trigonal C<sub>2</sub>HfZr (P3m1, #156), point defect Sc<sub>Zr</sub> (site 2 of 3), 1/9 substitution by r2SCAN => density of states within about 0.4 eV of the Fermi level 0.152 states/eV per atom
cubic MoRhTi<sub>2</sub> (Fm-3m, #225) by PBEsol => density of states within about 0.4 eV of the Fermi level 0.792 states/eV per atom
Pt9CuSn2 (P4/mmm) by r²SCAN+SOC => density of states within about 0.4 eV of the Fermi level 0.699 states/eV per atom
monoclinic Cu<sub>3</sub>PdSr<sub>4</sub> (Pm, #6) by r2SCAN => density of states within about 0.4 eV of the Fermi level 0.542 states/eV per atom
rhombohedral AuRh<sub>3</sub>Y<sub>2</sub> (R-3m, #166), neutral point defect Va<sub>Y</sub>, supercell size: 24 atoms by HSE06 => density of states within about 0.4 eV of the Fermi level 0.568 states/eV per atom
Mo2AsS2 (P-1), neutral S-on-As antisite, 30-atom cell by LDA => density of states within about 0.4 eV of the Fermi level 0.348 states/eV per atom
VW4CN4 (P3m1), neutral N-on-C antisite, 40-atom cell by SG4 (remark: doubtful: the cells may differ in a second way, such as a distortion that only some of them made, so their differences needn't come from the stated change) => density of states within about 0.4 eV of the Fermi level 0.400 states/eV per atom
cubic AgNb<sub>6</sub>Pt (Pm-3, #200) by HISS => density of states within about 0.4 eV of the Fermi level 0.796 states/eV per atom
PtAs (P-3m1), neutral As vacancy, 36-atom cell by HSE06 => density of states within about 0.4 eV of the Fermi level 0.333 states/eV per atom
tetragonal Ir (I4/mmm, #139) by r2SCAN => density of states within about 0.4 eV of the Fermi level 0.919 states/eV per atom
tetragonal HfPtRuSi<sub>2</sub> (I-4m2, #119) by HSE06 => density of states within about 0.4 eV of the Fermi level 0.286 states/eV per atom
1T'-TaTe<sub>2</sub> (C2/m, #12), point defect P<sub>Te</sub> (site 2 of 3), 1/18 substitution by optB88-vdW (remark: doubtful: the cells may differ in a second way, such as a distortion that only some of them made, so their differences needn't come from the stated change) => density of states within about 0.4 eV of the Fermi level 0.397 states/eV per atom